Calculated properties

formula  space group  system  functional  density of states within about 0.2 eV of the Fermi level [states/eV per atom]
(100) Co2YSi2 surface  I4/mmm  9.6 Å thick film  HISS  0.345